Relaxed structures from a DFT study of Al on Si's site next to N on Si's site in Si (Fd-3m)

They can include metastable forms, forms that only their symmetry keeps from distorting, and reference structures, such as a clean host or a free molecule. Many lattices were held, and may come from another functional. Learned potentials proposed many of the starting structures, and made any amorphous part.

A supercell with the defect (1 Al, 1 N and 214 Si atoms, charge -1, net moment 1 μB), relaxed in r2SCAN:
216
Lattice="16.3327 0 0 0 0 16.3327 0 -16.3327 0" pbc="T T T"
Si 6.104 -15.656 0.675
Si 0.673 -15.65 0.676
Si 11.555 -15.646 0.699
Si 3.389 -12.941 0.672
Si 8.84 -12.93 0.689
Si 14.284 -12.923 0.692
Si 0.675 -10.208 0.681
Si 6.12 -10.209 0.681
Si 11.569 -10.202 0.687
Si 3.402 -7.489 0.674
Si 8.848 -7.482 0.678
Si 14.296 -7.46 0.664
Si 0.679 -4.764 0.682
Si 6.127 -4.762 0.674
Si 11.581 -4.753 0.669
Si 3.395 -2.038 0.674
Si 8.856 -2.038 0.673
Si 14.296 -2.029 0.673
Si 4.752 -14.292 2.044
Si 15.649 -14.291 2.047
Si 2.034 -11.576 2.043
Si 7.481 -11.568 2.046
Si 4.762 -8.847 2.041
Si 10.206 -8.844 2.044
Si 15.649 -8.846 2.041
Si 2.039 -6.13 2.035
Si 7.487 -6.122 2.039
Si 12.934 -6.116 2.04
Si 4.765 -3.398 2.031
Si 10.218 -3.396 2.038
Si 15.65 -3.397 2.039
Si 2.036 -0.677 2.04
Si 7.495 -0.677 2.035
Si 12.932 -0.677 2.044
Si 10.202 -14.29 2.06
Si 12.928 -11.566 2.056
Si 3.393 -15.655 3.412
Si 8.859 -15.658 3.423
Si 14.293 -15.656 3.414
Si 0.676 -12.937 3.417
Si 6.122 -12.936 3.405
Si 11.574 -12.936 3.422
Si 3.402 -10.215 3.4
Si 8.848 -10.211 3.407
Si 14.295 -10.223 3.428
Si 0.684 -7.491 3.398
Si 6.127 -7.488 3.402
Si 11.575 -7.487 3.401
Si 3.407 -4.767 3.392
Si 8.855 -4.764 3.396
Si 14.295 -4.759 3.407
Si 0.679 -2.04 3.406
Si 6.135 -2.043 3.39
Si 11.577 -2.04 3.411
Si 2.03 -14.299 4.784
Si 7.49 -14.295 4.766
Si 12.939 -14.301 4.79
Si 4.762 -11.575 4.766
Si 10.209 -11.571 4.773
Si 15.645 -11.61 4.811
Si 2.039 -8.853 4.759
Si 7.487 -8.85 4.767
Si 12.933 -8.847 4.772
Si 4.766 -6.127 4.762
Si 10.213 -6.126 4.762
Si 15.658 -6.13 4.757
Si 2.05 -3.405 4.755
Si 7.494 -3.402 4.756
Si 12.937 -3.398 4.776
Si 4.778 -0.683 4.751
Si 10.239 -0.68 4.798
Si 15.654 -0.683 4.779
Si 6.128 -15.653 6.122
Si 3.399 -12.931 6.132
Si 8.851 -12.939 6.133
Si 0.678 -10.207 6.125
Si 6.126 -10.216 6.127
Si 11.58 -10.219 6.135
Si 3.407 -7.498 6.123
Si 8.855 -7.492 6.125
Si 14.294 -7.481 6.13
Si 0.696 -4.775 6.114
Si 6.137 -4.769 6.12
Si 11.569 -4.762 6.126
Si 3.425 -2.053 6.107
Si 8.847 -2.041 6.127
Si 14.299 -2.043 6.15
Si 0.676 -15.665 6.159
Si 11.621 -15.664 6.187
Si 14.304 -13.01 6.211
Si 4.769 -14.296 7.481
Si 10.216 -14.297 7.499
Si 2.029 -11.565 7.483
Si 7.487 -11.575 7.493
Si 12.937 -11.585 7.503
Si 4.765 -8.859 7.491
Si 10.217 -8.85 7.491
Si 15.65 -8.848 7.491
Si 2.05 -6.134 7.482
Si 7.494 -6.132 7.487
Si 12.937 -6.112 7.49
Si 4.778 -3.408 7.48
Si 10.202 -3.404 7.484
Si 15.677 -3.413 7.477
Si 2.08 -0.687 7.469
Si 7.484 -0.68 7.488
Si 15.649 -14.409 7.633
Si 13.001 -0.69 7.587
Si 3.402 -15.639 8.84
Si 0.691 -12.934 8.849
Si 0.679 -7.483 8.849
Si 6.135 -7.5 8.846
Si 11.576 -7.478 8.848
Si 3.427 -4.784 8.835
Si 8.847 -4.762 8.848
Si 14.299 -4.74 8.847
Si 0.787 -2.12 8.774
Si 11.553 -2.043 8.846
Si 8.841 -15.651 8.854
Si 6.114 -12.93 8.851
Si 11.578 -12.944 8.864
Si 3.393 -10.215 8.852
Si 8.854 -10.216 8.851
Si 14.295 -10.215 8.859
Si 6.121 -2.039 8.851
Si 14.371 -15.829 9.161
Si 1.949 -14.378 10.189
Si 7.476 -14.289 10.213
Si 12.931 -14.296 10.247
Si 4.728 -11.597 10.22
Si 10.211 -11.574 10.218
Si 15.644 -11.586 10.22
Si 7.494 -8.853 10.212
Si 2.035 -8.848 10.212
Si 12.931 -8.842 10.21
Si 4.779 -6.139 10.205
Si 10.239 -6.09 10.208
Si 15.654 -6.109 10.205
Si 2.083 -3.422 10.2
Si 7.485 -3.401 10.208
Si 13.001 -3.301 10.198
Si 4.749 -0.681 10.207
Si 10.205 -0.671 10.216
N 15.202 -0.448 10.437
Al 0.321 -15.867 11.356
Si 14.375 -1.729 11.391
Si 3.334 -12.993 11.546
Si 6.109 -15.652 11.57
Si 11.537 -15.626 11.596
Si 8.828 -12.92 11.576
Si 14.26 -12.908 11.611
Si 0.672 -10.213 11.572
Si 6.104 -10.213 11.566
Si 11.554 -10.19 11.575
Si 3.394 -7.478 11.568
Si 8.859 -7.466 11.563
Si 14.293 -7.475 11.566
Si 6.13 -4.77 11.569
Si 0.677 -4.731 11.556
Si 11.621 -4.701 11.557
Si 3.405 -2.053 11.582
Si 8.841 -2.035 11.571
Si 15.655 -3.252 12.808
Si 1.951 -0.703 12.839
Si 4.732 -14.297 12.924
Si 10.18 -14.271 12.949
Si 15.613 -14.294 12.924
Si 2.027 -11.59 12.925
Si 7.467 -11.562 12.936
Si 12.905 -11.539 12.94
Si 4.752 -8.843 12.929
Si 10.202 -8.828 12.931
Si 15.649 -8.841 12.929
Si 2.031 -6.105 12.922
Si 7.491 -6.123 12.928
Si 12.94 -6.096 12.919
Si 4.772 -3.409 12.926
Si 10.217 -3.388 12.925
Si 7.477 -0.675 12.931
Si 12.933 -0.641 12.923
Si 3.334 -15.678 14.227
Si 14.308 -4.676 14.21
Si 8.829 -15.645 14.301
Si 14.262 -15.61 14.312
Si 0.649 -12.942 14.28
Si 6.101 -12.934 14.288
Si 11.557 -12.918 14.303
Si 3.389 -10.217 14.281
Si 8.84 -10.2 14.292
Si 14.284 -10.197 14.299
Si 0.677 -7.473 14.284
Si 6.123 -7.485 14.287
Si 11.575 -7.465 14.285
Si 3.399 -4.758 14.291
Si 8.852 -4.756 14.284
Si 0.694 -2.039 14.288
Si 6.116 -2.038 14.292
Si 11.58 -2.024 14.276
Si 2.027 -14.296 15.629
Si 2.034 -8.846 15.646
Si 4.762 -6.122 15.647
Si 15.648 -6.076 15.609
Si 7.488 -3.395 15.647
Si 12.939 -3.385 15.633
Si 4.728 -0.669 15.623
Si 10.213 -0.669 15.646
Si 15.646 -0.667 15.634
Si 7.467 -14.285 15.659
Si 12.906 -14.28 15.681
Si 4.752 -11.567 15.654
Si 10.199 -11.56 15.661
Si 15.648 -11.568 15.652
Si 7.481 -8.843 15.654
Si 12.928 -8.83 15.654
Si 10.21 -6.115 15.65
Si 2.03 -3.406 15.656

A supercell with the defect (1 Al, 1 N and 62 Si atoms, charge -1, net moment 1 μB), relaxed in r2SCAN:
64
Lattice="10.8884 0 0 0 0 10.8885 0 -10.8885 0" pbc="T T T"
Al 5.762 -10.42 0.473
Si 3.488 -1.738 0.501
Si 0.636 -10.185 0.706
Si 3.369 -7.461 0.72
Si 8.788 -7.515 0.662
Si 0.709 -4.718 0.667
Si 6.112 -4.746 0.671
Si 8.841 -2.056 0.694
Si 4.769 -3.261 1.929
Si 4.723 -8.849 2.033
Si 2.025 -6.082 2.048
Si 7.462 -6.125 2.035
Si 10.218 -3.398 2.036
Si 7.403 -0.697 1.957
Si 2.045 -0.641 2.03
Si 10.161 -8.83 2.058
Si 3.376 -10.17 3.426
Si 8.788 -10.232 3.366
Si 0.67 -7.478 3.41
Si 6.101 -7.504 3.39
Si 8.844 -4.769 3.39
Si 3.417 -4.697 3.354
Si 0.697 -2.032 3.387
Si 6.137 -2.036 3.4
Si 10.222 -0.666 4.748
Si 7.463 -8.859 4.761
Si 2.023 -8.84 4.798
Si 4.759 -6.126 4.751
Si 10.198 -6.124 4.767
Si 2.053 -3.384 4.763
Si 7.478 -3.411 4.752
Si 4.758 -0.669 4.756
Si 8.845 -7.509 6.121
Si 0.694 -4.77 6.118
Si 6.138 -4.782 6.11
Si 8.863 -2.051 6.097
Si 3.415 -2.035 6.143
Si 0.711 -10.217 6.172
Si 6.109 -10.217 6.15
Si 3.408 -7.529 6.183
Si 10.213 -8.861 7.493
Si 2.048 -6.125 7.501
Si 7.477 -6.144 7.476
Si 4.782 -3.42 7.473
Si 10.21 -3.414 7.474
Si 7.517 -0.682 7.465
Si 4.745 -8.947 7.612
Si 2.103 -0.689 7.575
Si 8.834 -10.193 8.85
Si 6.129 -7.494 8.85
Si 8.865 -4.801 8.83
Si 6.231 -2.136 8.772
Si 0.659 -2.043 8.845
Si 0.691 -7.506 8.853
Si 3.408 -4.75 8.855
Si 3.473 -10.383 9.157
Si 2.039 -8.855 10.247
Si 7.4 -8.916 10.205
Si 4.754 -6.131 10.215
Si 10.223 -6.139 10.217
Si 7.525 -3.437 10.201
Si 2.104 -3.307 10.196
Si 10.189 -0.674 10.213
N 4.323 -0.45 10.424

A supercell with the defect (1 Al, 1 N and 62 Si atoms, charge -1, net moment 1 μB), relaxed in HSE06:
64
Lattice="10.8884 0 0 0 0 10.8885 0 -10.8885 0" pbc="T T T"
Al 5.759 -10.425 0.469
Si 3.488 -1.735 0.498
Si 0.635 -10.185 0.708
Si 3.369 -7.459 0.722
Si 8.787 -7.515 0.662
Si 0.709 -4.718 0.667
Si 6.111 -4.745 0.671
Si 8.841 -2.055 0.695
Si 4.768 -3.26 1.928
Si 4.723 -8.85 2.031
Si 2.024 -6.081 2.05
Si 7.462 -6.124 2.035
Si 10.219 -3.398 2.036
Si 7.402 -0.698 1.957
Si 2.047 -0.64 2.03
Si 10.16 -8.829 2.058
Si 3.375 -10.169 3.427
Si 8.787 -10.234 3.367
Si 0.669 -7.477 3.411
Si 6.101 -7.505 3.389
Si 8.843 -4.769 3.39
Si 3.418 -4.696 3.355
Si 0.698 -2.032 3.387
Si 6.136 -2.037 3.401
Si 4.759 -6.127 4.75
Si 10.223 -0.667 4.747
Si 7.463 -8.859 4.761
Si 2.023 -8.839 4.8
Si 10.198 -6.123 4.767
Si 2.054 -3.383 4.763
Si 7.479 -3.41 4.752
Si 4.758 -0.668 4.756
Si 8.845 -7.508 6.121
Si 0.693 -4.77 6.118
Si 6.137 -4.783 6.109
Si 8.863 -2.051 6.096
Si 3.415 -2.034 6.144
Si 0.71 -10.218 6.172
Si 6.108 -10.217 6.151
Si 3.409 -7.529 6.185
Si 10.214 -8.859 7.493
Si 2.048 -6.124 7.501
Si 7.478 -6.143 7.475
Si 4.783 -3.421 7.472
Si 10.209 -3.414 7.474
Si 7.519 -0.681 7.463
Si 4.745 -8.948 7.614
Si 2.102 -0.689 7.576
Si 8.834 -10.193 8.85
Si 6.129 -7.493 8.85
Si 8.866 -4.803 8.831
Si 6.234 -2.137 8.772
Si 0.657 -2.044 8.845
Si 0.693 -7.507 8.854
Si 3.409 -4.749 8.855
Si 3.473 -10.385 9.16
Si 2.041 -8.855 10.249
Si 7.4 -8.915 10.203
Si 4.754 -6.131 10.215
Si 10.225 -6.141 10.217
Si 7.528 -3.439 10.202
Si 2.103 -3.307 10.196
Si 10.189 -0.674 10.214
N 4.321 -0.456 10.419

A supercell with the defect (1 Al, 1 N and 62 Si atoms, charge -1, net moment 1 μB), relaxed in PBEsol:
64
Lattice="10.8884 0 0 0 0 10.8885 0 -10.8885 0" pbc="T T T"
Al 5.774 -10.445 0.449
Si 3.5 -1.76 0.487
Si 0.637 -10.186 0.705
Si 3.374 -7.468 0.723
Si 8.79 -7.512 0.663
Si 0.709 -4.722 0.665
Si 6.112 -4.749 0.674
Si 8.845 -2.061 0.698
Si 4.773 -3.261 1.927
Si 4.738 -8.867 2.018
Si 2.027 -6.084 2.049
Si 7.464 -6.124 2.038
Si 10.224 -3.402 2.039
Si 7.408 -0.694 1.952
Si 2.062 -0.64 2.016
Si 10.163 -8.828 2.058
Si 3.381 -10.167 3.422
Si 8.787 -10.232 3.363
Si 0.67 -7.476 3.41
Si 6.102 -7.507 3.388
Si 8.843 -4.766 3.393
Si 3.419 -4.695 3.352
Si 0.704 -2.03 3.384
Si 6.139 -2.031 3.399
Si 10.219 -0.662 4.748
Si 7.465 -8.859 4.762
Si 2.024 -8.839 4.795
Si 4.76 -6.12 4.752
Si 10.197 -6.122 4.768
Si 2.054 -3.385 4.764
Si 7.475 -3.407 4.755
Si 4.757 -0.667 4.756
Si 8.846 -7.507 6.123
Si 0.692 -4.769 6.119
Si 6.136 -4.771 6.121
Si 3.416 -2.037 6.144
Si 8.85 -2.047 6.107
Si 0.709 -10.215 6.168
Si 6.108 -10.214 6.151
Si 3.409 -7.527 6.181
Si 10.214 -8.861 7.494
Si 2.045 -6.127 7.5
Si 7.474 -6.142 7.478
Si 4.784 -3.404 7.496
Si 10.205 -3.412 7.476
Si 7.495 -0.683 7.488
Si 4.741 -8.945 7.609
Si 2.099 -0.687 7.567
Si 8.854 -4.791 8.831
Si 0.656 -2.041 8.845
Si 8.832 -10.189 8.852
Si 0.695 -7.51 8.855
Si 6.129 -7.494 8.852
Si 3.405 -4.753 8.856
Si 6.159 -2.071 8.852
Si 3.477 -10.392 9.136
Si 2.051 -8.865 10.246
Si 7.403 -8.913 10.213
Si 4.752 -6.133 10.217
Si 10.221 -6.136 10.214
Si 7.509 -3.422 10.203
Si 2.1 -3.312 10.194
Si 10.187 -0.674 10.214
N 4.375 -0.513 10.355

A supercell with the defect (1 Al, 1 N and 62 Si atoms, charge -1, net moment 1 μB), relaxed in RPBE:
64
Lattice="10.8884 0 0 0 0 10.8885 0 -10.8885 0" pbc="T T T"
Al 5.779 -10.435 0.459
Si 3.494 -1.762 0.494
Si 0.638 -10.186 0.705
Si 3.373 -7.466 0.721
Si 8.79 -7.512 0.663
Si 0.708 -4.722 0.666
Si 6.113 -4.748 0.672
Si 8.843 -2.057 0.698
Si 4.771 -3.265 1.93
Si 4.735 -8.862 2.021
Si 2.026 -6.084 2.049
Si 7.463 -6.124 2.037
Si 10.221 -3.401 2.038
Si 7.407 -0.692 1.956
Si 2.056 -0.642 2.022
Si 10.163 -8.829 2.058
Si 3.381 -10.169 3.422
Si 8.789 -10.231 3.366
Si 0.671 -7.477 3.41
Si 6.102 -7.506 3.388
Si 8.843 -4.768 3.392
Si 3.419 -4.697 3.353
Si 0.701 -2.032 3.386
Si 6.138 -2.032 3.399
Si 10.219 -0.664 4.748
Si 7.465 -8.859 4.762
Si 2.025 -8.84 4.796
Si 4.759 -6.123 4.752
Si 10.198 -6.123 4.768
Si 2.054 -3.385 4.764
Si 7.476 -3.409 4.755
Si 4.758 -0.669 4.756
Si 8.845 -7.506 6.123
Si 0.692 -4.769 6.119
Si 6.135 -4.773 6.118
Si 3.415 -2.035 6.144
Si 8.853 -2.048 6.105
Si 0.708 -10.216 6.168
Si 6.108 -10.215 6.15
Si 3.41 -7.527 6.181
Si 10.213 -8.859 7.493
Si 2.046 -6.126 7.5
Si 7.474 -6.141 7.478
Si 4.784 -3.406 7.49
Si 10.206 -3.412 7.476
Si 7.5 -0.683 7.482
Si 4.742 -8.944 7.608
Si 2.097 -0.686 7.567
Si 8.857 -4.793 8.832
Si 6.177 -2.084 8.833
Si 0.657 -2.042 8.845
Si 8.833 -10.19 8.851
Si 0.694 -7.508 8.855
Si 6.129 -7.495 8.852
Si 3.407 -4.752 8.855
Si 3.474 -10.385 9.135
Si 2.047 -8.861 10.245
Si 7.403 -8.914 10.212
Si 4.753 -6.133 10.216
Si 10.22 -6.137 10.215
Si 7.513 -3.424 10.202
Si 2.099 -3.315 10.196
Si 10.188 -0.674 10.214
N 4.369 -0.504 10.366
